Calculations on In2PAs (R3m) (-1.2% biaxial strain in the (11-20) plane) with MACE-MPA-0 (machine-learned potential) yield a strain energy E_s of 2.726 meV/atom and a mean biaxial stress (tension positive) of -1.300 GPa.
Calculations on RhCoAl2 (P4/mmm) (+1.5% uniaxial strain along [100], other dimensions held) with MACE-MPA-0 (machine-learned potential) yield a strain energy E_s of 3.013 meV/atom and an applied uniaxial stress (σ > 0 for tension) of 4.973 GPa.